With PBEsol, we obtain for perovskite SrZrO₃ with 2 Gd substituting for Sr and 1 Sr vacancy per 8 formula units (most stable of the arrangements considered, mechanically free, symmetry Pm, pseudocubic a, b, c from shortest to longest) (remark: not checked against measurements) a lattice parameter a of 4.033 angstrom, a length of lattice vector b of 4.059 angstrom, a lattice parameter c of 4.070 angstrom, a Vf.u. of 66.63 Å3, a mean interoctahedral B–X–B bond angle of 151.6 ° and a largest cell-angle deviation Δθ_max from 90° of 1.1 °. With r2SCAN+rVV10, we obtain for Na+Sc co-substituted ZnO in the zinc blende structure (cation site fractions: Na 8.33%, Sc 8.33%) (relaxed lattice parameters and positions (zero stress), one Zn₄₀Na₄Sc₄O₄₈ SQS, no configurational averaging) (remark: not checked against measurements) a lattice parameter a of 4.593 angstrom. Calculations on layered hexagonal phase of GaN with an indium cation fraction of 16.7%, constrained to stay flat (εxx = εyy = -2% referred to the wurtzite phase's (0001) plane, one SQS realization, Ga₄₀In₈N₄₈) with r2SCAN+rVV10 (remark: not checked against measurements) yield a lattice parameter a of 3.172 angstrom and a lattice constant c of 5.619 angstrom. With HSE06, we obtain for Pca2₁ ZrO₂ with 12.5% Pr on cation sites, compensated by vacancies on 3.12% of O sites (relaxed lattice parameters and positions (zero stress), one Zr₂₈Pr₄O₆₂ SQS, no configurational averaging) (remark: not checked against measurements; the polar phase is strongly distorted) a lattice parameter a of 5.269 angstrom, a unit-cell dimension along the b axis of 5.129 angstrom and a lattice constant c of 5.179 angstrom. With r2SCAN+rVV10, we obtain for layered hexagonal phase of GaN containing calcium at 8.33% and silicon at 8.33% of the cation sites, constrained to stay flat (εxx = εyy = 0% referred to the wurtzite phase's (0001) plane, one SQS realization, Ga₄₀Ca₄Si₄N₄₈) (remark: not checked against measurements) a lattice parameter a of 3.201 angstrom and a lattice constant c of 5.051 angstrom. Calculations on Na/Y co-doped rocksalt ZnO with 4.17% Na and 4.17% Y on the cation sites (relaxed lattice parameters and positions (zero stress), one Zn₄₄Na₂Y₂O₄₈ SQS, no configurational averaging) with r2SCAN+rVV10 (remark: not checked against measurements) yield a lattice parameter a of 4.292 angstrom. Calculations on rutile TiO₂ with 1 Ti replaced by Zn and 2 O by F in a supercell of 16 formula units (lowest-energy configuration found, relaxed to zero stress, space group Cm, parent rutile axes with a ≤ b) with PBEsol (remark: not checked against measurements) yield a lattice parameter a of 4.608 angstrom, a length of lattice vector b of 4.608 angstrom, a lattice parameter c of 2.947 angstrom, a Vf.u. of 31.28 Å3 and a largest cell-angle deviation Δθ_max from 90° of 0.8 °. Calculations on Zn/Sn co-doped rocksalt AlN with 8.33% Zn and 8.33% Sn on the cation sites (relaxed lattice parameters and positions (zero stress), one Al₄₀Zn₄Sn₄N₄₈ SQS, no configurational averaging) with r2SCAN (remark: not checked against measurements) yield a lattice parameter a of 4.122 angstrom. Calculations on Zr-doped layered hexagonal ZnO with charge-compensating cation vacancies (Zr on 2.08%, vacancies on 2.08% of cation sites), layers held flat (relaxed lattice parameters and positions (zero stress), one Zn₄₆ZrO₄₈ SQS, no configurational averaging) with r2SCAN+rVV10 (remark: not checked against measurements) yield a lattice parameter a of 3.419 angstrom and a lattice constant c of 4.452 angstrom. Calculations on layered hexagonal GaN (flatness imposed) with an As content of 4.17% on the anion sublattice (σ = 0, Ga₄₈N₄₆As₂ supercell) with r2SCAN+rVV10 (remark: not checked against measurements) yield a lattice parameter a of 3.323 angstrom and a lattice constant c of 4.852 angstrom. Calculations on anatase TiO2 with 1 Gd for Ti and 1 F for O in 16 formula units (lowest arrangement found, stress-free, space group Pm, the ideal anatase cell's axes a ≤ b) with PBEsol (remark: not checked against measurements; functionals give different space groups) yield a lattice parameter a of 3.774 angstrom, a length of lattice vector b of 3.800 angstrom, a lattice parameter c of 9.813 angstrom, a Vf.u. of 35.18 Å3 and a largest cell-angle deviation Δθ_max from 90° of 0.1 °. Calculations on an anatase-type TiO₂–ZrO₂ superlattice with (001) stacking (alternating 5 and 1 cation layers, zero stress, C2, axes of the ideal anatase cell, a ≤ b) with PBEsol (remark: not checked against measurements) yield a lattice parameter a of 3.810 angstrom, a length of lattice vector b of 3.810 angstrom, a lattice parameter c of 9.742 angstrom, a Vf.u. of 35.35 Å3 and a largest cell-angle deviation Δθ_max from 90° of 0.1 °. Calculations on perovskite CaTiO₃ with 1 In substituting for Ti and 1 H interstitial per 8 formula units (stress-free P1 cell, most stable ordering found, pseudocubic frame with a ≤ b ≤ c) with PBEsol (remark: not checked against measurements) yield a lattice parameter a of 3.828 angstrom, a length of lattice vector b of 3.850 angstrom, a lattice parameter c of 3.864 angstrom, a Vf.u. of 56.93 Å3, a mean interoctahedral B–X–B bond angle of 150.8 ° and a largest cell-angle deviation Δθ_max from 90° of 1.7 °. Calculations on zinc blende AlN with Fe on 4.17% of the cation sites (stress-free, one quasi-random Al46Fe2N48 cell) with PBEsol (remark: not checked against measurements) yield a lattice parameter a of 4.381 angstrom. Calculations on Li+Hf co-substituted AlN in the zinc blende structure (cation site fractions: Li 8.33%, Hf 16.7%) (relaxed lattice parameters and positions (zero stress), one Al₃₆Hf₈Li₄N₄₈ SQS, no configurational averaging) with r2SCAN (remark: not checked against measurements) yield a lattice parameter a of 4.484 angstrom. With r2SCAN, we obtain for layered hexagonal (held flat) ZnO with Mn on 33.3% of the cation sites (stress-free, one quasi-random Zn32Mn16O48 cell) (remark: not checked against measurements) a lattice parameter a of 3.484 angstrom and a lattice constant c of 4.471 angstrom. Calculations on perovskite SrZrO₃ with 1 Zr replaced by Al and 1 O by F in a supercell of 8 formula units (stress-free P1 cell, most stable ordering found, pseudocubic frame with a ≤ b ≤ c) with PBEsol (remark: not checked against measurements) yield a lattice parameter a of 4.051 angstrom, a length of lattice vector b of 4.055 angstrom, a lattice parameter c of 4.072 angstrom, a Vf.u. of 66.90 Å3, a mean interoctahedral B–X–B bond angle of 157.1 ° and a largest cell-angle deviation Δθ_max from 90° of 0.2 °. Calculations on Ge-doped zinc-blende Zn₀.₆₇Mg₀.₃₃O (4.17% of cation sites) with 4.17% compensating cation vacancies (relaxed lattice parameters and positions (zero stress), one Zn₂₈Mg₁₆Ge₂O₄₈ SQS, no configurational averaging) with r2SCAN (remark: not checked against measurements) yield a lattice parameter a of 4.564 angstrom. With r2SCAN, we obtain for rock salt ZnO with Si on 2.08% of the cation sites and compensating vacancies on 2.08% of the cation sites (stress-free, one quasi-random Zn46SiO48 cell) (remark: not checked against measurements) a lattice parameter a of 4.259 angstrom. Calculations on Mg+Ge co-substituted AlN in the zinc blende structure (cation site fractions: Mg 4.17%, Ge 4.17%) (relaxed lattice parameters and positions (zero stress), one Al₄₄Mg₂Ge₂N₄₈ SQS, no configurational averaging) with LDA (remark: not checked against measurements) yield a lattice parameter a of 4.357 angstrom. With PBEsol, we obtain for Hf-doped zinc-blende Zn₀.₆₇Mg₀.₃₃O (4.17% of cation sites) with 4.17% compensating cation vacancies (relaxed lattice parameters and positions (zero stress), one Zn₂₈Mg₁₆Hf₂O₄₈ SQS, no configurational averaging) (remark: not checked against measurements) a lattice parameter a of 4.552 angstrom. With r2SCAN+rVV10, we obtain for rock salt AlN with Fe on 16.7% of the cation sites (stress-free, one quasi-random Al40Fe8N48 cell) (remark: not checked against measurements; an electronic state is unsure) a lattice parameter a of 4.073 angstrom. With r2SCAN+rVV10, we obtain for perovskite SrZrO₃ with 1 Sr replaced by La and 1 O by N in a supercell of 8 formula units (most stable of the arrangements considered, mechanically free, symmetry Pm, pseudocubic a, b, c from shortest to longest) (remark: not checked against measurements) a lattice parameter a of 4.098 angstrom, a length of lattice vector b of 4.101 angstrom, a lattice parameter c of 4.111 angstrom, a Vf.u. of 69.09 Å3, a mean interoctahedral B–X–B bond angle of 154.7 ° and a largest cell-angle deviation Δθ_max from 90° of 0.5 °. Calculations on polar orthorhombic Hf₀.₅Zr₀.₅O₂ with Sn substituting for 6.25% of the cations ((111) film, +2% epitaxial strain, one Hf₁₅Zr₁₅Sn₂O₆₄ SQS supercell) with r2SCAN+rVV10 (remark: not checked against measurements) yield a lattice parameter a of 5.316 angstrom, a unit-cell dimension along the b axis of 5.073 angstrom and a lattice constant c of 5.095 angstrom. With r2SCAN, we obtain for rock salt AlN with Li on 2.08% of the cation sites and Si on 4.17% of the cation sites (stress-free, one quasi-random Al45Si2LiN48 cell) (remark: not checked against measurements) a lattice parameter a of 4.034 angstrom. With r2SCAN, we obtain for wurtzite-type ZnO with cadmium substituted on 25% of the cation sites ((0001) film, 0% epitaxial strain, one Zn₃₆Cd₁₂O₄₈ SQS supercell) (remark: not checked against measurements) a lattice parameter a of 3.330 angstrom and a lattice constant c of 5.321 angstrom. Calculations on rock salt ZnO with Hf on 4.17% of the cation sites and compensating vacancies on 4.17% of the cation sites (stress-free, one quasi-random Zn44Hf2O48 cell) with r2SCAN (remark: not checked against measurements) yield a lattice parameter a of 4.276 angstrom. With LDA, we obtain for layered hexagonal phase of AlN containing boron at 4.17% and gadolinium at 4.17% of the cation sites, constrained to stay flat (relaxed lattice parameters and positions (zero stress), one Al₄₄B₂Gd₂N₄₈ SQS, no configurational averaging) (remark: not checked against measurements) a lattice parameter a of 3.271 angstrom and a lattice constant c of 4.215 angstrom. Calculations on Si-doped layered hexagonal AlN with charge-compensating cation vacancies (Si on 6.25%, vacancies on 2.08% of cation sites), layers held flat (εxx = εyy = +3% referred to the wurtzite phase's (0001) plane, one SQS realization, Al₄₄Si₃N₄₈) with r2SCAN (remark: not checked against measurements) yield a lattice parameter a of 3.191 angstrom and a lattice constant c of 4.265 angstrom. Calculations on Al-doped zinc-blende ZnO (8.33% of cation sites) with 4.17% compensating cation vacancies (relaxed lattice parameters and positions (zero stress), one Zn₄₂Al₄O₄₈ SQS, no configurational averaging) with PBEsol yield a lattice parameter a of 4.527 angstrom. With r2SCAN+rVV10, we obtain for polar orthorhombic (Pca21) Hf0.5Zr0.5O2 with Ho on 12.5% of the cation sites and compensating vacancies on 3.12% of the O sites (stress-free, one quasi-random Hf14Zr14Ho4O62 cell) (remark: not checked against measurements) a lattice parameter a of 5.256 angstrom, a unit-cell dimension along the b axis of 5.078 angstrom and a lattice constant c of 5.125 angstrom. With RPBE, we obtain for GaSb (space group F-43m) (under a constant hydrostatic tension of 2 GPa) a lattice parameter a of 6.406 angstrom. Experiment gives GaSb (zincblende, F-43m) at ambient pressure a = 6.096 Å (298 K).